Computed values

Compound & Symmetry & Functional & RPA formation energy [eV per atom] & RPA cohesive energy [eV per atom] \\
\hline
CuGaSeS & I212121 & the RPA on formation and cohesion (on r2SCAN's orbitals) & -0.68 & 3.45 \\